Calculated properties

Q: What does HISS give for an O vacancy near the interface of amorphous SiO2 on β-Ga2O3(-201) (1.7 Å into the β-Ga2O3 from interface 1, at a site bonded to 3 Ga) (remark: one site in one model; shallow levels aren't counted; a nearby site is lower; a lower state of another sort isn't counted)?
A: The stable charge with the Fermi level at the VBM of β-Ga2O3 is 2 e and the stable charge with the Fermi level at the CBM of β-Ga2O3 is 0.00 e.